Task: estimate the LAK with a full core hole on r2SCAN geometries result for an O atom (neighbours Ga at 1.87 Å (which has 4 O), In at 2.07 Å (5 O), In at 2.13 Å (4 O); 3.26 Å from the defect) at an O vacancy (charge 0; the missing O was bonded to 2 In and 1 Ga; nearest metals In at 1.9 Å, In at 1.9 Å, Ga at 3.0 Å, In at 3.1 Å and Ga at 3.5 Å) in amorphous InGaZnO4 (a-InGaZnO4) (1 eV broadening, energy scale calibrated to ZnO's measured peak) (remark: not checked against measurements; a learned potential made the glass).
Answer: absolute height of the 1st of 3 peaks in the oxygen K-edge absorption spectrum 0.82 Mb, oxygen K-edge photoabsorption cross section at peak 2 of 3 0.62 Mb and oxygen K-edge X-ray absorption cross section at peak 3 of 3 0.54 Mb